First-principles data

Q: What does r2SCAN+rVV10 with HSE06 band edges give for the cubic GeTe(100)/tetragonal Cu$_2$CdGeSe$_4$(001) interface?
A: The valence-band edge of GeTe above that of Cu$_2$CdGeSe$_4$ is 0.767 eV and the conduction-band edge of GeTe above that of Cu$_2$CdGeSe$_4$ is 0.221 eV.

Task: estimate the r2SCAN+rVV10 with HSE06 band edges result for the scheelite-type CaWO$_4$(001)/kesterite-type Cu$_2$ZnSnS$_4$(001) interface, lattice match 2.
Answer: valence-band edge of CaWO$_4$ above that of Cu$_2$ZnSnS$_4$ -3.58 eV and conduction-band edge of CaWO$_4$ above that of Cu$_2$ZnSnS$_4$ 0.671 eV

Task: estimate the r2SCAN+rVV10 with HSE06 band edges result for the α-Li$_2$O(111)/hexagonal MoTe$_2$(0001) interface.
Answer: valence-band edge of Li$_2$O above that of MoTe$_2$ 0.0518 eV and conduction-band edge of Li$_2$O above that of MoTe$_2$ 5.51 eV

Q: What does r2SCAN+rVV10 with HSE06 band edges give for the monoclinic CuNbO$_3$(110)/tetragonal HgCdTe$_2$(001) [zincblende (100)] interface?
A: The valence-band edge of CuNbO$_3$ above that of HgCdTe$_2$ is -1.39 eV and the conduction-band edge of CuNbO$_3$ above that of HgCdTe$_2$ is 0.421 eV.

Q: What does r2SCAN+rVV10 with HSE06 band edges give for Pnma YScO3(100) on Fm-3m LaN(100)?
A: The valence-band edge of YScO$_3$ above that of LaN is -3.02 eV and the conduction-band edge of YScO$_3$ above that of LaN is 2.64 eV.

Task: estimate the r2SCAN+rVV10 with HSE06 band edges result for the trigonal GeO$_2$(10-11)/t-HfO$_2$(100) interface.
Answer: valence-band edge of GeO$_2$ above that of HfO$_2$ -0.896 eV and conduction-band edge of GeO$_2$ above that of HfO$_2$ -1.77 eV

Task: estimate the r2SCAN+rVV10 with HSE06 band edges result for Pnma BaBr2(100) on F-43m InP(110).
Answer: valence-band edge of BaBr$_2$ above that of InP -2.28 eV and conduction-band edge of BaBr$_2$ above that of InP 1.53 eV

Q: What does r2SCAN+rVV10 with HSE06 band edges give for the trigonal CaMg$_2$Bi$_2$(0001)/hexagonal BaAgSb(11-20) interface, lattice match 2?
A: The valence-band edge of CaMg$_2$Bi$_2$ above that of BaAgSb is 0.0936 eV and the conduction-band edge of CaMg$_2$Bi$_2$ above that of BaAgSb is 0.309 eV.

Task: estimate the r2SCAN+rVV10 with HSE06 band edges result for P212121 GeF2(101) on P6322 BaAl2O4(0001).
Answer: valence-band edge of GeF$_2$ above that of BaAl$_2$O$_4$ 1.21 eV and conduction-band edge of GeF$_2$ above that of BaAl$_2$O$_4$ 0.713 eV

Task: estimate the r2SCAN+rVV10 with HSE06 band edges result for Pnma Li3PO4(100) on I4/mmm Ca4Bi2O(001).
Answer: valence-band edge of Li$_3$PO$_4$ above that of Ca$_4$Bi$_2$O -5.12 eV and conduction-band edge of Li$_3$PO$_4$ above that of Ca$_4$Bi$_2$O 1.93 eV

Task: estimate the r2SCAN+rVV10 with HSE06 band edges result for the tetragonal SrTiN$_2$(001)/kesterite-type Cu$_2$ZnSnS$_4$(100) interface.
Answer: valence-band edge of SrTiN$_2$ above that of Cu$_2$ZnSnS$_4$ 0.386 eV and conduction-band edge of SrTiN$_2$ above that of Cu$_2$ZnSnS$_4$ 0.974 eV

Task: estimate the r2SCAN+rVV10 with HSE06 band edges result for the trigonal SrMg$_2$As$_2$(10-11)/cubic ZrO$_2$(110) interface.
Answer: valence-band edge of SrMg$_2$As$_2$ above that of ZrO$_2$ 3.07 eV and conduction-band edge of SrMg$_2$As$_2$ above that of ZrO$_2$ -0.0661 eV

Q: What does r2SCAN+rVV10 with HSE06 band edges give for the orthorhombic perovskite BaTiO$_3$(100)/stannite-type Cu$_2$CdGeTe$_4$(001) interface?
A: The valence-band edge of BaTiO$_3$ above that of Cu$_2$CdGeTe$_4$ is -2.95 eV and the conduction-band edge of BaTiO$_3$ above that of Cu$_2$CdGeTe$_4$ is 0.0439 eV.

Task: estimate the r2SCAN+rVV10 with HSE06 band edges result for the ferroelectric orthorhombic HfO$_2$(100)/cubic MnS(100) interface.
Answer: valence-band edge of HfO$_2$ above that of MnS -2.99 eV and conduction-band edge of HfO$_2$ above that of MnS 0.227 eV

Task: estimate the r2SCAN+rVV10 with HSE06 band edges result for the anticotunnite Cs$_2$S(101)/rhombohedral Bi$_2$Se$_3$(0001) interface.
Answer: valence-band edge of Cs$_2$S above that of Bi$_2$Se$_3$ 0.770 eV and conduction-band edge of Cs$_2$S above that of Bi$_2$Se$_3$ 3.77 eV

Task: estimate the r2SCAN+rVV10 with HSE06 band edges result for the pyrochlore Gd$_2$Ti$_2$O$_7$(110)/CaFe2O4-type SrY$_2$O$_4$(001) interface (remark: 4f levels left out).
Answer: valence-band edge of Gd$_2$Ti$_2$O$_7$ above that of SrY$_2$O$_4$ -0.0336 eV and conduction-band edge of Gd$_2$Ti$_2$O$_7$ above that of SrY$_2$O$_4$ -0.843 eV